Calculated properties

[HSE06 hybrid DFT] ULi3O4 (I4/mmm): E_form = -2.78 eV per atom
[r2SCAN+rVV10] Mo3Te4 (R-3): spin polarization of the current (negative for minority spin) = 0.0 %, r.m.s. velocity on the Fermi surface = 1.97 10⁵ m/s, lowest plasma frequency ωp along any direction = 0.83 eV, resistivity scaling figure of merit ρ0 × λ = 82.0 10⁻¹⁶ Ω m², ρλ along the best axis = 70.8 10⁻¹⁶ Ω m², resistivity–mean free path product along the least favorable axis = 119.9 10⁻¹⁶ Ω m²
[r2SCAN meta-GGA] SrCaSi (P-62m): density ρ = 2.84 g cm⁻³, ΔE vs. competing phases = 41 meV atom⁻¹, cohesive energy = 3.35 eV per atom
[r2SCAN meta-GGA] PdRaH3 (I4/mcm): net magnetic moment μ = 0.00 μ_B/atom
[r2SCAN meta-GGA] TlSnCl3 (R3c): E_form = -1.15 eV per atom
[r2SCAN+rVV10] α-bismuth selenide: density ρ = 7.48 g cm⁻³, cohesive energy = 3.08 eV per atom [observed: density 7.51 g/cm³ (298 K), cohesive energy 2.62 eV per atom (heats of formation)]
[r2SCAN meta-GGA] Sn4InLi2 (P4/mbm): atomic volume = 23.3 Å3/atom
[r2SCAN+rVV10] hexagonal zinc indium sulfide (P3m1): E_form = -0.76 eV per atom
[r2SCAN meta-GGA] ZnLiKS2 (I-4m2): density ρ = 2.83 g cm⁻³, ΔE vs. competing phases = -31 meV atom⁻¹
[r2SCAN meta-GGA] TaCu2Li3O6 (C2/c): density ρ = 6.17 g cm⁻³, ΔE vs. competing phases = 77 meV atom⁻¹, cohesive energy = 5.10 eV per atom
[r2SCAN meta-GGA] Be3Pd2Sc (P6/mmm): E_form = -0.51 eV per atom
[r2SCAN meta-GGA] I2O5 (Cm): atomic volume = 18.3 Å3/atom